crystal	symmetry	case	functional	remark	substitution energy [eV]
Sc4In3N7	C2/m	Sn_In center (site 1 of 2), 1 out of 6	r2SCAN	-	1.16
Hf2CN	P-1	Ti_Hf center (next to 2 C and 4 N), 1 out of 16	LDA	doubtful: it includes the strain energy of another functional's geometry	0.44
In2BAs3	P3m1	Zn substituting for B, under +3% of biaxial strain in the (0001) plane (on the ordered crystal's own axes), 1 in 4	revPBE	doubtful: it includes the strain energy of another functional's geometry	-2.39
HfZrN2	P4/mmm	H_N center (next to 2 Hf and 4 Zr), 1 out of 16	PBEsol	doubtful	2.76
PbSb2Te4	R-3m	Br_Te center (3-fold site), 1 out of 16	LDA	-	-0.37
HfSSe	P2/m	Nb_Hf center (next to 4 S and 2 Se), biaxial strain: -3%, strain plane: (100) ({0001} in the hexagonal basis), doping level: 1 in 8	PBE+D3(BJ)	-	1.90
zinc-blende SiGe	-	Mn_Si center, 1 out of 16	r2SCAN	-	1.59
Cd3Zn3S5Te	P3m1	Al_Zn center (site 1 of 3), 1 out of 9	optB86b-vdW	doubtful: it includes the strain energy of another functional's geometry	0.32
LaPt2Zn	P63/mmc	In substituting for Zn (site 1 of 3), 1 in 6	PBEsol	-	0.41
delta-molybdenum mononitride	P63mc	Bi_Mo center (site 2 of 2), 1 out of 16	revPBE	doubtful: it includes the strain energy of another functional's geometry	6.68
CuAlSiSe4	C2	Ag_Cu center, 1 out of 6	PBEsol	doubtful: it includes the strain energy of another functional's geometry	0.23
Ge3Si3N8	Pm	O_N center (site 6 of 8), 1 out of 16	MACE-MPA-0 (machine-learned potential)	-	-1.81
half-Heusler ScAuSn	F-43m	Sb substituting for Sn, 1 in 8	SevenNet-l3i5 (machine-learned potential)	-	-0.16
WMo3N4	P-3m1	B_N center (next to 3 Mo and 3 W), 1 out of 16	LAK	doubtful: it includes the strain energy of another functional's geometry	-0.23
rutile-type ruthenium(IV) oxide	-	Cl_O center, 1 out of 16	SevenNet-0 (machine-learned potential)	-	1.78
InGaAl2O6	R3	Sn_Ga center, 1 out of 4	LDA	doubtful: it includes the strain energy of another functional's geometry	2.54
WMoS3Se	P3m1	Bi_Se center, 1 out of 4	PET-OMat-S+D3(BJ) (machine-learned potential)	-	1.64
MgCdSn2O6	R3	Sb_Sn center (site 1 of 2), 1 out of 8	SevenNet-l3i5+D3(BJ) (machine-learned potential)	-	1.16
Al2Cu	P-3m1	Co_Cu center, 1 out of 9	LDA	doubtful: it includes the strain energy of another functional's geometry	-0.41
Al3InN4	Pm-3m	Ti_In center, 1 out of 4	PET-OMat-S (machine-learned potential)	-	-4.86
Zr2Rh2BiSb	R3m	Pb_Bi center, 1 out of 4	LDA	doubtful: it includes the strain energy of another functional's geometry	0.86
wurtzite H4NF	-	S_N center, 1 out of 6	LAK	doubtful: it includes the strain energy of another functional's geometry	5.01
NbW2MoSe8	P3m1	In_W center (site 2 of 2), 1 out of 8	PBEsol	doubtful: it includes the strain energy of another functional's geometry	4.19
zinc metagermanate ilmenite	-	In_Ge center, 1 out of 8	PBE	-	2.60
Hf2Zr3S10	-	Cl_S center (site 2 of 5) in a sheet, 1 out of 20	PET-OMat-S (machine-learned potential)	-	-0.66
C49 titanium disilicide	Cmcm	W_Ti center, 1 out of 10	MACE-MPA-0 (machine-learned potential)	-	1.40
Y2ScAlN4	R-3m	C_N center (next to 3 Al and 3 Y), 1 out of 16	MACE-MPA-0 (machine-learned potential)	-	3.20
RbAu4In2	I4/mcm	Sr_Rb center, 1 out of 4	PBEsol	-	-1.25
TiSiC2	P63mc	Nb_Ti center, 1 out of 8	PBEsol	-	0.71
Sc3GaAl2N6	P1	In_Al center (site 1 of 2), 1 out of 4	optB86b-vdW	doubtful: it includes the strain energy of another functional's geometry	3.04
BiSbSe2Te	-	I_Te center in a sheet, 1 out of 7	LDA	doubtful: it includes the strain energy of another functional's geometry	-0.07
Pb4SSe2Te	Pmmm	Br_S center, 1 out of 4	MACE-MPA-0 (machine-learned potential)	-	-0.33